DFT results

## gaseous TaClBr4⁺, doublet, rearranged, cation of: tetrabromochlorotantalum
ωB97X-D3(BJ) results
distance between Ta and Cl: 2.233 angstrom
shortest Ta–Br interatomic distance: 2.350 angstrom

## gaseous TaCl2I⁺, doublet, cation of: dichloroiodotantalum
ωB97X-D3(BJ) results
Ta–Cl distance (center to ligand): 2.207 angstrom
distance between Ta and I: 2.519 angstrom
Cl-Ta-Cl bond angle: 122 °
angle between the Ta–Cl and Ta–I bonds: 119 °